* orthorhombic Rh2CoCu2Al5 (Amm2), (010) surface, d_slab = 6.3 Å: PBEsol net magnetization 0.0 μB per atom
* orthorhombic Y2Co2Ga (Cmmm), (100) surface, d_slab = 7.4 Å: GAM net magnetization 0.4 μB per atom
* tetragonal IrNiO4 (I41md): r2SCAN net magnetization 0.2 μB per atom
* tetragonal TaCo4Ga3 (I4/mmm): HISS net magnetization 0.5 μB per atom
* monoclinic NbMoAl6 (C2/m), (010) surface, d_slab = 9.7 Å: r2SCAN net magnetization 0.0 μB per atom
* cubic Cs2NaTiCl6 (Fm-3m): PBEsol net magnetization 0.1 μB per atom
* monoclinic Cr3Rh7 (C2/m), (110) surface, d_slab = 14.4 Å: r2SCAN (remark: not the ground state; doubtful: a reported test of magnetic order or of stability may not show what is said of it) net magnetization 0.6 μB per atom
* rhombohedral NiGaO3 (R-3), (100) surface, d_slab = 8.2 Å: HSE06 net magnetization 0.2 μB per atom
* ErAgTe2 (P-421m): r2SCAN net magnetization 0.7 μB per atom
* monoclinic K2IrBr6 (C2/m), (001) surface, d_slab = 17.8 Å: r2SCAN+rVV10 net magnetization 0.1 μB per atom
* hexagonal CoPdNi2 (P-6m2), (11-20) surface, d_slab = 6.4 Å: vdW-DF-C09 net magnetization 0.9 μB per atom
* trigonal Fe5Co (P-3m1): HSE12s net magnetization 2.7 μB per atom
* Ti5Co3Al2 (P4/mmm), (110) surface, 8.1 Å film: PBEsol (remark: doubtful: two programs disagree under PBEsol) net magnetization 0.0 μB per atom
* tetragonal antiperovskite Cr3NAs, (100) surface, d_slab = 7.9 Å: r2SCAN (remark: doubtful: the cells may be in different spin or electronic states, so their differences needn't come from the stated change) net magnetization 0.7 μB per atom
* trigonal CoAs2O6 (P-31m), (10-11) surface, d_slab = 6.1 Å: EV93 (remark: not the ground state) net magnetization 0.3 μB per atom
* monoclinic Ca2RuIrO6 (C2/m): HSE06 (remark: doubtful) net magnetization 0.1 μB per atom